Calculations on the Zn<sub>i</sub> defect in elemental silicon-I (charge +1, spin 1/2, about Td symmetry, nucleus: Si with 4 Si at 2.35 to 2.36 Å, 4.72 Å from the atom with the most spin, mean of 4 alike) with DFT-HSE06 (remark: probably depends on the cell's size) yield a net spin within the atom's Voronoi cell of 0.002 electrons and an integrated s spin density inside the atomic PAW sphere of 0.002 electrons.